PET-OMat-S (machine-learned potential) gives nickel tin antimonide (Ni3Sn2Sb2) in #8 a V/N of 18.5 Å³ per atom.
MACE-MPA-0 (machine-learned potential) predicts that cadmium tin telluride (CdSnTe2) in #99 (remark: doubtful: it includes the strain energy of another functional's geometry) has an enthalpy of formation of -0.08 eV atom⁻¹.